Simulation summary

[SOGGA] LaHfGe3 (P63/mmc, hexagonal), (11-20)-oriented surface, 12.8 Å thin film: work function φ = 4.1 eV
[HISS] Sn3S5Se, ultrathin sheet (remark: doubtful): conduction band minimum below the vacuum level = 5.0 eV
[LDA] zircon-type ScVO4 (I41/amd, tetragonal), point defect Pt_{Sc}, 1 out of 6: total spin magnetic moment of the cell = 1 μ_B, maximum spin magnetic moment on a single atom = 0.558 μ_B
[HISS] Ti3VC3 (Cmcm, orthorhombic), neutral point defect Ti_{i}, 28-atom supercell: average DOS within approximately ±0.4 eV of the Fermi level = 0.289 states/eV per atom
[r²SCAN] CdAlSbS (R3m, rhombohedral), (11-20)-oriented surface, 6.4 Å thin film: surface energy = 0.5 J m-2
[r²SCAN] MgV2O4 (P3m1, trigonal), point defect Mn_{V} (site 6 of 6), 1 out of 12: substitution energy = 0.7 eV
[HSEsol] Na3LiB4C4 (P-6m2, hexagonal): electron effective mass = 0.29 m_e
[HSE06+D3] Y2O2BrI (P4mm), sheet, 2 layers (remark: doubtful): conduction band minimum below the vacuum level = 2.3 eV
[SG4] ordered In0.5Ga0.5As (Amm2, orthorhombic): calculated electronic band gap = 0.0 eV; vs measured: In0.5Ga0.5As (alloy, F-43m): band gap = 0.75 eV
[HISS] TaOI2 (C2/m, monoclinic), ultrathin sheet, 1 ML: electron effective mass = 0.60 m_e
[PBEsol] TiSn3S2Se6, ultrathin sheet: work function φ = 5.9 eV
[PET-OMat-S (machine-learned potential)] Au2Zn2Al (Cmc21), (100) surface, 8.7 Å film: surface energy = 0.9 J m-2
[HISS] Cr2Mn, film with its surfaces parallel to the (0001) planes, around 12 Å thick, {111} surface in the parent cubic setting, substitutional V on the outermost Cr sites: work function φ = 3.4 eV
[MACE-MPA-0 (machine-learned potential)] La3Pd2CuAl3 (P-62m, hexagonal): elastic constant C44 = 44.49 GPa, VRH Poisson's ratio = 0.312, longitudinal wave velocity of the polycrystalline aggregate = 3.968 km/s, transverse sound velocity vt of the polycrystalline aggregate = 2.075 km/s, elastic-constant Debye temperature TD = 245.4 K
[HSE06] BaSr2AlO4F (I4/mcm), Y substituting for Sr, 1 in 8: calculated max. energy gap near EF = 4.826 eV, calculated occupied-unoccupied gap = 1.095 eV, total spin magnetic moment of the cell = 1 μ_B, maximum spin magnetic moment on a single atom = 0.349 μ_B
[PBEsol] Ta4VMo, film with its surfaces parallel to the (110) planes, about 9 Å thick, with titanium in place of the outermost vanadium: mean NN distance = 2.678 Å, separation of the outermost nuclei along the surface normal = 6.761 Å, shortest interatomic distance between a substituted site and the remainder of the film = 2.722 Å